DFT results

We ran r²SCAN+rVV10 on the reaction Si-N + H2O → Si-OH + H-N of one molecule with one Si-N bond in hydrogenated amorphous silicon carbonitride (SiCN:H) with 39% H (modelled as Si36N22C28H54) (at one 1.79 Å bond picked for a low product, with the attacked Si bonded to 4 N, and the leaving N to 3 Si at angles of 112° and 127° to the bond, with the molecule beside it, before it reacts) (remark: the glass is a bond-switching model) and found that its Bader charge of the attacked Si is 3.11 e, its Bader charge of the leaving N is -2.31 e, its Bader charge of the molecule's O is -1.32 e and its Bader charge of the transferred H is 0.63 e.

We ran r²SCAN+rVV10 on the reaction Si-O + H2O → Si-OH + H-O of one molecule with one Si-O bond in MgSiO3 with an amorphous structure (at one 1.61 Å bond picked as typical, with the attacked Si bonded to 4 O, and the leaving O to 1 Si and 3 Mg at angles of 82°, 99° and 113° to the bond, in the product) (remark: a learned potential made the glass; other bonds change too; the attacked bond doesn't fully break) and found that its Bader charge of the attacked Si is 3.24 e, its Bader charge of the leaving O is -1.51 e, its Bader charge of the molecule's O is -1.44 e and its Bader charge of the transferred H is 0.65 e.

We ran r²SCAN+rVV10 on the reaction Si-H + HF → Si-F + H2 of one molecule with one Si-H bond in hydrogenated amorphous silicon carbide (SiC:H) with 42% H (modelled as Si40C44H60) (at one 1.49 Å bond picked for a low transition state, with the attacked Si bonded to H at 1.49, C at 1.85, C at 1.93 and C at 1.97 Å, and the leaving H to 1 Si, with the molecule beside it, before it reacts) (remark: the glass is a bond-switching model) and found that its Bader charge of the attacked Si is 2.67 e, its Bader charge of the leaving H is -0.68 e, its Bader charge of the molecule's F is -0.79 e and its Bader charge of the transferred H is 0.72 e.

When the reaction Si-Si + NH3 → Si-NH2 + H-Si of one molecule with one Si-Si bond in a-Si:H with 10 at.% H (H12Si108 model) (at one 2.36 Å bond picked as typical, with the attacked Si bonded to 4 Si, and the leaving Si to 4 Si at angles of 88°, 102° and 111° to the bond, with the molecule beside it, before it reacts) is calculated with r²SCAN+rVV10 (remark: a learned potential made the glass; other bonds change too), the Bader charge of the attacked Si is -0.14 e, the Bader charge of the leaving Si is 0.04 e, the Bader charge of the molecule's N is -1.42 e and the Bader charge of the transferred H is 0.42 e.